When a slab cut parallel to the (110) plane of Nb₈Pt (about 14 Å thick) is calculated with DFT-HSE06, the DOS near E_F (about ±0.2 eV) is 0.759 states/eV per atom.
When a (100) film of MnAl (about 8 Å thick (on the ordered crystal's own axes), with Sn for the outermost Al) is calculated with MS-PBEl, the workfunction is 4.23 eV.
When the point defect Cᵢ⁰ in AgAu₅ [P4/mmm] (24-atom cell, Ag-rich) is calculated with r2SCAN+SOC (remark: doubtful: it includes the strain energy of another functional's geometry), the defect formation enthalpy ΔH_f is 4.32 eV.
We ran DFT-HSE06 on the point defect Cr_W (site 1 of 2) in Si₁₀TiW₄ [I4/mmm] (12.5% Cr) and found that its DOS near E_F (about ±0.4 eV) is 0.150 states/eV per atom.
When CoGe₄La₂Pd₃ [P4mm] is calculated with DFT-r2SCAN, the DOS near E_F (about ±0.4 eV) is 0.617 states/eV per atom.
When a neutral Rh vacancy in La2RhGe [Amm2] (24-atom cell) is calculated with DFT-HSE06, the DOS near E_F (about ±0.4 eV) is 0.566 states/eV per atom.
We ran SevenNet-l3i5+D3(BJ) (machine-learned potential) on AgAuCs₂F₆ [I4/mmm] and found that its Hill shear modulus is 9.04 GPa, its polycrystalline Young's modulus (Hill) is 23.50 GPa, its elastic tensor component C11 is 34.95 GPa, its elastic tensor component C12 is 18.43 GPa, its elastic tensor component C13 is 12.56 GPa and its elastic tensor component C33 is 24.47 GPa.
When the point defect V_O⁰ (next to 3 Cd and 1 In) in Cd₆CuInO₈ [P4̄2m] (32-atom cell, from the pure elements) is calculated with BLYP (remark: doubtful: it includes the strain energy of another functional's geometry), the defect formation enthalpy ΔH_f is 2.65 eV.
When Mg2Ru2Sn [P4/mbm] is calculated with MACE-MPA-0 (machine-learned potential), the lowest q = 0 optical phonon frequency ν_opt (minus sign if imaginary) is 69.79 1/cm.
When Lu₂O₇Zr₂(110) surface [C2/m] (10.9 Å film) is calculated with HISS, the E_vac − E_VBM is 8.17 eV.
When the (110) surface of RuFeIrSi [F-43m] (4.2 Å film) is calculated with DFT-PBEsol, the surface energy is 2.28 J/m2.
When a slab cut parallel to the (112̄0) plane of Au₄InMgSc₂ (about 12 Å thick ({110} on the underlying cubic axes), with Al for the outermost In) is calculated with DFT-r2SCAN, the DOS near E_F (about ±0.2 eV) is 0.498 states/eV per atom.
We ran DFT-PBEsol on the point defect Sb_As in tilasite (AsCaFMgO₄) (1 in 4) and found that its ΔE_sub is 1.22 eV.
We ran DFT-r2SCAN on PtY₃(001) surface [Pnma] (9.7 Å film) and found that its surface energy is 1.22 J/m2.
When Al₂OY₆(111) surface [Fm3̄m] (21.8 Å film) is calculated with DFT-r2SCAN, the surface energy is 1.15 J/m2.
We ran r2SCAN+SOC on the point defect V_Al⁰ (site 5 of 6) in Al₆IrNiRu₄ [P4mm] (48-atom cell, from the pure elements) (remark: doubtful: it includes the strain energy of another functional's geometry) and found that its defect formation enthalpy ΔH_f is 4.72 eV.